Computed values

[r2SCAN meta-GGA] LiAg7Cr8Hf8S32 (Fmm2): shear modulus = 28 GPa, Young's modulus = 76 GPa